slab model of the tetragonal HfO2 (101) surface (P42/nmc, free-standing, 5 cation layers), indexing cell 3.6 Å × 3.6 Å × 5.2 Å, NH3 uptake of 1 per 45 Å² per side | r2SCAN+rVV10 (remark: not checked against measurements; it may have no barrier to the lower form; sensitive to the arrangement of H; only metastable; the k-mesh can miss a band edge) | electron affinity E_vac − EC (bulk EC, avg. of both faces) 1.11 eV
m-Hf0.5Zr0.5O2 (011) slab in vacuum (P21/c, 6 cation layers), alternating Hf and Zr planes, bare surfaces | HSE06 on r2SCAN+rVV10 geometries (remark: not checked against measurements; the k-mesh can miss a band edge) | electron affinity E_vac − EC (bulk EC, avg. of both faces) 1.62 eV
slab model of the tetragonal ZrO2 (001) surface (P42/nmc, free-standing, 6 cation layers), indexing cell 3.6 Å × 3.6 Å × 5.2 Å, HCl uptake of 2 per 26 Å² per side | one-shot HSE06 on r2SCAN+rVV10 orbitals and geometries (remark: not checked against measurements; sensitive to the arrangement of H; the k-mesh can miss a band edge) | electron affinity E_vac − EC (bulk EC, avg. of both faces) 4.14 eV